compound  space group  theory  wavelength of the reflectance dip [nm]  dip reflectance [%]
BaIr2GaB  I4mm  r2SCAN meta-GGA  470  34
Tb5Si3C  #193  r2SCAN meta-GGA  690  41
Y4C2TeS  #187  r2SCAN meta-GGA  410  22
AgAuNb2S4  #164  r2SCAN meta-GGA  470  28
LaY2ScSe4  #10  r2SCAN meta-GGA  400  7
Sr6RhGa2  P-62m  r2SCAN meta-GGA  410  36
ReTc2N  #187  r2SCAN meta-GGA  720  51
BaMgIn2Ge  Imm2  r2SCAN meta-GGA  620  51
Ag4SeF2  #43  r2SCAN meta-GGA  500  19
Ca2Ir2Sn3  #12  r2SCAN meta-GGA  480  43
Ba2Pt4Zn3Ga  #115  r2SCAN meta-GGA  480  43
Y4CuTeSe2  #10  r2SCAN+rVV10  460  24
BaHgIn3  I4mm  r2SCAN meta-GGA  580  56
Mg6PdIn5  #65  r2SCAN meta-GGA  650  74
La4PtPSe2  P2/m  r2SCAN+rVV10  620  17
HfRuGa  #189  r2SCAN meta-GGA  600  41
HfIrPdAl  #216  r2SCAN meta-GGA  490  32
TaPdPt3  #15  r2SCAN meta-GGA  560  53
ZrRhZn  P-62m  r2SCAN meta-GGA  640  47
Sc5RuIr4  P4/mmm  r2SCAN meta-GGA  440  33
YPt5Al2  I4/mmm  r2SCAN meta-GGA  630  50
WPd2Cu  #123  r2SCAN meta-GGA  460  56
Y3Zn4Al2  #12  r2SCAN meta-GGA  460  35
La2AlSn2  #12  r2SCAN meta-GGA  490  45
ZrTi4Ni  #123  r2SCAN meta-GGA  450  46
Ti2RhPd  #123  r2SCAN meta-GGA  480  48
ScHfCoRu  #216  r2SCAN meta-GGA  430  46
LuTiSi  P4/nmm  r2SCAN meta-GGA  690  42
TiNb2Se6  #12  r2SCAN+rVV10  480  22
Hf2CoIr  #225  r2SCAN meta-GGA  450  40
MgNbPd2  #123  r2SCAN meta-GGA  440  45
CaPdAu2Ga4  R-3m  r2SCAN meta-GGA  740  69